Simulation summary

ErHBr2 (space group R3m) by r2SCAN+rVV10 shifted to the HSE06 gap → refractive index at long wavelengths 2.09, electronic permittivity 4.36, refractive index at 589 nm 2.15, birefringence at long wavelengths 0.066, birefringence at 589 nm 0.080, Abbe number 26
YSb5O12 (space group R-3m, no. 166) by r2SCAN shifted to the HSE06 gap → refractive index at long wavelengths 2.00, electronic permittivity 4.00, refractive index at 589 nm 2.05, birefringence at long wavelengths 0.005, birefringence at 589 nm 0.000, Abbe number 30
Cs2LiGdAt6 (space group Fm-3m, no. 225) by r2SCAN+rVV10 shifted to the HSE06 gap → refractive index at long wavelengths 2.01, electronic permittivity 4.03, refractive index at 589 nm 2.08, Abbe number 18, onset of direct absorption at 1 per μm 3.39 eV, theoretical onset above band gap 0.07 eV
C32H16GeI2N8 (space group P-1, no. 2) by r2SCAN+rVV10 shifted to the HSE06 gap → refractive index at long wavelengths 2.49, electronic permittivity 6.19, refractive index at 589 nm 1.28, birefringence at long wavelengths 1.089, birefringence at 589 nm 1.008, onset of direct absorption at 1 per μm 1.40 eV
Ba3SiN3H (space group Cmce, no. 64) by r2SCAN shifted to the HSE06 gap → refractive index at long wavelengths 2.32, electronic permittivity 5.37, refractive index at 589 nm 2.51, birefringence at long wavelengths 0.119, birefringence at 589 nm 0.170, onset of direct absorption at 1 per μm 2.62 eV
K3Sm(PO4)2 (space group P21/m, no. 11) by r2SCAN shifted to the HSE06 gap → refractive index at long wavelengths 1.64, electronic permittivity 2.70, refractive index at 589 nm 1.66, birefringence at long wavelengths 0.011, birefringence at 589 nm 0.012, Abbe number 70
Cu2In2Hf3Se8 (space group C2/m) by r2SCAN shifted to the HSE06 gap → refractive index at long wavelengths 3.18, electronic permittivity 10.1, refractive index at 589 nm 3.67, birefringence at long wavelengths 0.216, birefringence at 589 nm 0.485, onset of direct absorption at 1 per μm 1.43 eV
Sc(SH)S (space group Cmc21, no. 36) by r2SCAN+rVV10 shifted to the HSE06 gap → refractive index at long wavelengths 2.29, electronic permittivity 5.22, refractive index at 589 nm 2.44, birefringence at long wavelengths 0.203, birefringence at 589 nm 0.303, onset of direct absorption at 1 per μm 3.04 eV
Ba2YUS6 (space group P21/c) by r2SCAN+rVV10 shifted to the HSE06 gap → refractive index at long wavelengths 2.36, electronic permittivity 5.58, refractive index at 589 nm 2.51, birefringence at long wavelengths 0.009, birefringence at 589 nm 0.011, onset of direct absorption at 1 per μm 3.16 eV
Na2UO2Se2 (space group C2/m, no. 12) by r2SCAN shifted to the HSE06 gap → refractive index at long wavelengths 2.36, electronic permittivity 5.58, refractive index at 589 nm 3.42, birefringence at long wavelengths 0.562, birefringence at 589 nm 2.019, onset of direct absorption at 1 per μm 2.06 eV
CaPb2P2 (space group P63/mmc, no. 194) by r2SCAN+rVV10 shifted to the HSE06 gap → refractive index at long wavelengths 3.27, electronic permittivity 10.7, refractive index at 589 nm 3.98, birefringence at long wavelengths 0.181, birefringence at 589 nm 0.832, onset of direct absorption at 1 per μm 1.23 eV
BaSrYWO6 (space group P-1, no. 2) by r2SCAN+U shifted to the HSE06 gap → refractive index at long wavelengths 2.20, electronic permittivity 4.83, refractive index at 589 nm 2.37, birefringence at long wavelengths 0.061, birefringence at 589 nm 0.827, onset of direct absorption at 1 per μm 1.57 eV
CsYTe3O8 (space group R-3) by r2SCAN shifted to the HSE06 gap → refractive index at long wavelengths 1.98, electronic permittivity 3.93, refractive index at 589 nm 2.04, birefringence at long wavelengths 0.018, birefringence at 589 nm 0.015, Abbe number 26
CsNpCl6 (space group R-3m, no. 166) by r2SCAN+rVV10 shifted to the HSE06 gap → refractive index at long wavelengths 1.84, electronic permittivity 3.37, refractive index at 589 nm 1.90, birefringence at long wavelengths 0.048, birefringence at 589 nm 0.061, onset of direct absorption at 1 per μm 3.23 eV
C12H14N2O2 (space group P-1) by r2SCAN+rVV10 shifted to the HSE06 gap → refractive index at long wavelengths 1.87, electronic permittivity 3.50, refractive index at 589 nm 1.98, birefringence at long wavelengths 0.610, birefringence at 589 nm 0.810, onset of direct absorption at 1 per μm 2.92 eV
C15H16O2S2 (space group P-1) by r2SCAN+rVV10 shifted to the HSE06 gap → refractive index at long wavelengths 1.82, electronic permittivity 3.31, refractive index at 589 nm 1.87, birefringence at long wavelengths 0.315, birefringence at 589 nm 0.374, Abbe number 20
HgIn2SnBr4 (space group C2/m, no. 12) by r2SCAN+rVV10 shifted to the HSE06 gap → refractive index at long wavelengths 2.76, electronic permittivity 7.59, refractive index at 589 nm 3.27, birefringence at long wavelengths 0.370, birefringence at 589 nm 0.856, onset of direct absorption at 1 per μm 1.78 eV
CePH (space group P63/mmc, no. 194) by r2SCAN shifted to the HSE06 gap → refractive index at long wavelengths 4.49, electronic permittivity 20.2, refractive index at 589 nm 3.02, birefringence at long wavelengths 0.631, birefringence at 589 nm 0.069, onset of direct absorption at 1 per μm 0.88 eV
BaBi7Ti6O24 (space group P1, no. 1) by r2SCAN shifted to the HSE06 gap → refractive index at long wavelengths 2.48, electronic permittivity 6.16, refractive index at 589 nm 2.57, birefringence at long wavelengths 0.137, birefringence at 589 nm 0.152, onset of direct absorption at 1 per μm 1.32 eV
Na3Am2(BO3)3 (space group Amm2, no. 38) by r2SCAN shifted to the HSE06 gap → refractive index at long wavelengths 1.72, electronic permittivity 2.96, refractive index at 589 nm 1.74, birefringence at long wavelengths 0.015, birefringence at 589 nm 0.023, Abbe number 44
paraelectric LiNbO3 (space group R-3c, no. 167) by r2SCAN shifted to the HSE06 gap → refractive index at long wavelengths 2.27, electronic permittivity 5.17, refractive index at 589 nm 2.37, birefringence at long wavelengths 0.064, birefringence at 589 nm 0.080, Abbe number 18; vs observed: LiNbO3 (R3c): refractive index 2.3 (at 515 nm), electronic permittivity 4.5 (single crystal, at 1060 nm, square of refractive index at 1.06 um), size of the birefringence 0.09 (single crystal, at 589 nm)
BaGd2Si3O10 (space group P21/m, no. 11) by r2SCAN shifted to the HSE06 gap → refractive index at long wavelengths 1.72, electronic permittivity 2.96, refractive index at 589 nm 1.74, birefringence at long wavelengths 0.023, birefringence at 589 nm 0.024, Abbe number 65
LiNpSn2Cl8 (space group P-1, no. 2) by r2SCAN+rVV10 shifted to the HSE06 gap → refractive index at long wavelengths 1.91, electronic permittivity 3.65, refractive index at 589 nm 1.96, birefringence at long wavelengths 0.065, birefringence at 589 nm 0.078, Abbe number 25
HoMoO4Br (space group P-1) by r2SCAN shifted to the HSE06 gap → refractive index at long wavelengths 2.02, electronic permittivity 4.09, refractive index at 589 nm 2.08, birefringence at long wavelengths 0.120, birefringence at 589 nm 0.133, Abbe number 24